DFT results

With r2SCAN+U, we obtain for CuGeTeO6 (C2/c) a cell volume per atom of 11 Å³ per atom.
With r2SCAN meta-GGA, we obtain for Ti8C3ON3 (R-3m) a cell volume per atom of 10 Å³ per atom.
Calculations on Sc2Pt5Si3 (Cmc21) with r2SCAN meta-GGA yield a cell volume per atom of 16 Å³ per atom.
With r2SCAN meta-GGA, we obtain for MgNiIr (Imma) a cell volume per atom of 14 Å³ per atom.
Calculations on CaRh2PdGa4 (R-3m) with r2SCAN meta-GGA yield a cell volume per atom of 17 Å³ per atom.
Calculations on MgFeRhIr (F-43m) with r2SCAN meta-GGA yield a cell volume per atom of 14 Å³ per atom.
With r2SCAN+rVV10, we obtain for neptunium diantimonide (NpSb2) (Cmce) a cell volume per atom of 28 Å³ per atom.
Calculations on ScNi3Si2 (C2/m) with r2SCAN meta-GGA yield a cell volume per atom of 13 Å³ per atom.
With r2SCAN meta-GGA, we obtain for In8Ga (I4/mmm) a cell volume per atom of 25 Å³ per atom.
With r2SCAN meta-GGA, we obtain for Ba4Pd2O (I4/mmm) a cell volume per atom of 32 Å³ per atom.
Calculations on Sr8Ge3N4 (Cc) with r2SCAN+rVV10 yield a cell volume per atom of 25 Å³ per atom.
With r2SCAN+rVV10, we obtain for NaBaAs (P-62m) a cell volume per atom of 30 Å³ per atom.
Calculations on Rb5Co2O4 (P-1) with r2SCAN meta-GGA yield a cell volume per atom of 23 Å³ per atom.
With r2SCAN meta-GGA, we obtain for ordered BaGe0.5Si0.5 (Amm2) a cell volume per atom of 32 Å³ per atom.
With r2SCAN meta-GGA, we obtain for Ag4AuBi (Pmma) a cell volume per atom of 20 Å³ per atom.
With r2SCAN meta-GGA, we obtain for Sr2Cu4Ga3Al (P-4m2) a cell volume per atom of 19 Å³ per atom.
With r2SCAN meta-GGA, we obtain for Zr3Fe2Si3 (Cmcm) a cell volume per atom of 16 Å³ per atom.
With r2SCAN meta-GGA, we obtain for TiTaB2 (Amm2) a cell volume per atom of 11 Å³ per atom.
With r2SCAN meta-GGA, we obtain for Fe3Ni12Pt (P4/mmm) a cell volume per atom of 11 Å³ per atom.
With r2SCAN meta-GGA, we obtain for La2Ag2In (Cmmm) a cell volume per atom of 27 Å³ per atom.
With r2SCAN meta-GGA, we obtain for TiMo5 (C2/m) a cell volume per atom of 16 Å³ per atom.
Calculations on CsRb2YI6 (R3) with r2SCAN+rVV10 yield a cell volume per atom of 52 Å³ per atom.
Calculations on La2ScAu2 (P4/mbm) with r2SCAN meta-GGA yield a cell volume per atom of 27 Å³ per atom.
Calculations on VBeH (Cmcm) with r2SCAN meta-GGA yield a cell volume per atom of 8 Å³ per atom.